{"formula": "Al4SbP3", "sg": "P-43m", "case": "+1% uniaxial strain along [001]", "xc": "HSE06@PBE", "calculated smallest direct gap [eV]": 1.204}
{"formula": "HfTiO4", "sg": "Pmc21", "case": "+1.5% biaxial strain in the (100) plane", "xc": "DFT-HSE06", "calculated smallest direct gap [eV]": 4.631}
{"formula": "SnSi3O8", "sg": "P3m1", "xc": "revTPSS", "calculated smallest direct gap [eV]": 3.472}
{"formula": "Al2SeS", "sg": "R3m", "xc": "SevenNet-0+D3(BJ) (machine-learned potential)", "remark": "without LO-TO splitting", "highest zone-center phonon [cm⁻¹]": 486}
{"formula": "LiAg3Cl2Br2", "sg": "P4mm", "case": "uniaxial strain ∥ [100]: -2%", "xc": "PBE+SOC", "calculated band gap [eV]": 0.99}
{"formula": "MnAs", "sg": "P6_3/mmc", "measured": "ordered moment 2.7 μB (NiAs type, powder, for Mn, 293 K, magnetic form factor extrapolated to zero scattering vector, neutron diffraction)", "xc": "DFT (LDA)", "density of states within about 0.2 eV of the Fermi level [states/eV per atom]": 0.843, "mean Fermi velocity [10⁵ m/s]": 3.157, "spin polarisation near the Fermi level [%]": -21.42, "largest spin moment on one atom [μB]": 2.212}
{"formula": "willemite-II Si3N4", "sg": "I-43d", "measured": "Si3N4 (amorphous): electron mass 0.5 m_e (film, approximate value)", "xc": "r2SCAN+rVV10", "electron effective mass [electron masses]": 0.61}
{"formula": "CuFe", "sg": "P-6m2", "case": "at the lattice parameters of NiFe", "xc": "DFT-PBEsol", "calculated band gap [eV]": 0.00}
{"formula": "Ti3PtSi4", "sg": "Pm", "xc": "DFT-PBEsol", "volume [Å³ per atom]": 14.5}
{"formula": "Rb2Cd3NiF10", "sg": "P-1", "xc": "PBE+U", "largest spin moment on one atom [μB]": 1.840}
{"formula": "AlMoRuAu", "sg": "F-43m", "case": "at 2 GPa", "xc": "DFT-PBE", "lattice constant a [Å]": 6.279, "density [g/cm³]": 11.30, "mean distance to the nearest neighbour [Å]": 2.719, "mean distance from the Al site to its 8 nearest neighbours [Å]": 2.719}
{"formula": "PtSe2", "case": "sheet", "xc": "DFT-PBEsol", "lowest optical phonon at the zone centre (negative if imaginary) [cm⁻¹]": 178.7}